{"formula": "ordered InCl0.4Br0.6", "sg": "C2/m, no. 12", "xc": "optB88-vdW", "computed E_g [eV]": 1.4}
{"formula": "Sn5Ge4Pb3", "sg": "Cm", "xc": "r2SCAN+SOC", "computed E_g [eV]": 0.0}
{"formula": "Cu2In3 intermetallic", "sg": "P-3m1, no. 164", "xc": "HSE06", "electronic DOS in a window of about ±0.2 eV centered on the Fermi energy [states/eV per atom]": 0.311}
{"formula": "ordered Ba0.5Sr0.5NbO3", "sg": "Fm-3m, no. 225", "case": "at a pressure of 5 GPa", "xc": "PET-OMat-S (machine-learned potential)", "mean atomic volume [Å^3/atom]": 14}
{"formula": "copper zinc gallium sulfide CuZn2GaS4", "sg": "I-42m, no. 121", "xc": "PBEsol", "softest optical mode frequency at q = 0 (negative if unstable) [cm-1]": 86.17, "average lattice thermal conductivity at 300 K [W/mK]": 19.45, "phonon thermal conductivity κ_ph in the plane normal to c at 300 K [W/mK]": 19.20, "κ_L along the c axis at 300 K [W/mK]": 19.97, "lattice thermal conductivity (κ_xx + κ_yy + κ_zz)/3 at 300 K with one isotope per element [W/mK]": 20.00}
{"formula": "hafnium aluminum oxide Hf2AlO", "sg": "P63/mmc, no. 194", "xc": "WC", "remark": "doubtful: it includes the strain energy of another functional's geometry", "formation energy per atom [eV/atom]": -1.4}
{"formula": "Cs3KAu2P2", "sg": "Pm", "xc": "PET-MAD-S 1.6 (machine-learned potential)", "G_H [GPa]": 6.99, "VRH-averaged elastic modulus E [GPa]": 18.75, "ν_VRH": 0.342, "polycrystalline longitudinal sound velocity [km/s]": 2.292, "polycrystalline transverse sound velocity [km/s]": 1.123, "Debye temperature Θ_D from the average sound velocity [K]": 116.5}
{"formula": "In5Ga2As3Bi4", "sg": "R3m, no. 160", "xc": "PBEsol", "remark": "without LO-TO splitting", "maximum zone-center phonon frequency (no LO-TO splitting) [cm-1]": 228}
{"formula": "Ca3GeO5", "sg": "P-43m, no. 215", "xc": "HSE12", "computed minimum direct band gap [eV]": 4.623, "directional harmonic mean hole mass ⟨1/m_h*⟩⁻¹ [m0]": 2.071, "G_H [GPa]": 32.44, "VRH-averaged elastic modulus E [GPa]": 88.21, "elastic modulus C11 [GPa]": 130.5, "elastic modulus C12 [GPa]": 92.00}
{"formula": "HgAl2 intermetallic", "sg": "Fm-3m, no. 225", "case": "at the lattice parameters of AuAl2", "xc": "HSE06", "electronic DOS in a window of about ±0.2 eV centered on the Fermi energy [states/eV per atom]": 0.196, "average electron speed at the Fermi level [10⁵ m/s]": 9.870}
{"formula": "Nb5Cr intermetallic", "sg": "Cmmm, no. 65", "case": "ε_biax = -2.4% in the (010) plane", "xc": "SevenNet-l3i5 (machine-learned potential)", "softest optical mode frequency at q = 0 (negative if unstable) [cm-1]": 92.46}
{"formula": "GaAlN2", "sg": "R-3m", "case": "+0.75% uniaxial strain along [0001]", "xc": "r2SCAN", "mean atomic volume [Å^3/atom]": 9}
{"formula": "BeZn2S2Se", "sg": "P3m1, no. 156", "xc": "PBEsol", "electron band mass [m0]": 0.18}
{"formula": "Cd2RuZn3 intermetallic", "sg": "R-3m, no. 166", "xc": "PET-OMAD-S (machine-learned potential)", "largest normal-mode wavenumber at the simulation cell's Brillouin-zone center [cm-1]": 303.2}
{"formula": "Sn7STe6", "sg": "R-3m, no. 166", "xc": "PBEsol", "elastic modulus C44 [GPa]": 50.00, "ν_VRH": 0.248, "polycrystalline longitudinal sound velocity [km/s]": 3.683, "polycrystalline transverse sound velocity [km/s]": 2.131, "Debye temperature Θ_D from the average sound velocity [K]": 227.0}
{"formula": "chalcopyrite ZnSiP2", "case": "ε_biax = -1% in the (100) plane", "xc": "DD-r2SCANH", "computed E_g [eV]": 1.9, "experimental value": "unstrained ZnSiP2 (I-42d): band gap 2.2 eV (approximate value)"}
{"formula": "sodium thorium phosphide Na2ThP2", "sg": "P-3m1, no. 164", "case": "+4.5% strain applied along the [0001] axis", "xc": "PBEsol", "softest optical mode frequency at q = 0 (negative if unstable) [cm-1]": 120.2, "average electronic part of the relative permittivity": 9.784, "static refractive index n(0) averaged over directions": 3.128}
{"formula": "yttrium zirconium carbide Y2ZrC3", "sg": "C2/m, no. 12", "xc": "PET-OMat-S (machine-learned potential)", "largest normal-mode wavenumber at the simulation cell's Brillouin-zone center [cm-1]": 536.7}
{"formula": "calcium silver gallium telluride CaAgGaTe3", "sg": "Cm, no. 8", "xc": "LDA", "formation energy per atom [eV/atom]": -0.6}
{"formula": "sodium calcium magnesium arsenide Na2CaMgAs2", "sg": "P-4m2, no. 115", "xc": "N12", "G_H [GPa]": 16.20, "VRH-averaged elastic modulus E [GPa]": 41.10, "elastic modulus C11 [GPa]": 58.27, "elastic modulus C12 [GPa]": 8.37, "elastic modulus C13 [GPa]": 19.19}
{"formula": "strontium lead copper arsenide SrPbCu2As2", "sg": "P-3m1, no. 164", "xc": "PBEsol", "remark": "without LO-TO splitting", "maximum zone-center phonon frequency (no LO-TO splitting) [cm-1]": 211}
{"formula": "PbSn3Se3S", "sg": "Amm2, no. 38", "xc": "SOGGA11", "Debye temperature Θ_D from the average sound velocity [K]": 241.1}
{"formula": "ordered Mg0.5Zn0.5S0.75Se0.25", "sg": "P3m1, no. 156", "case": "+2% strain applied along the [11-20] axis", "xc": "r2SCAN", "E_strain [meV atom⁻¹]": 1.848, "uniaxial stress (tension positive) [GPa]": 1.336}
{"formula": "Ag6InSn intermetallic", "sg": "P-6m2, no. 187", "xc": "HSE06", "electronic DOS in a window of about ±0.2 eV centered on the Fermi energy [states/eV per atom]": 0.273}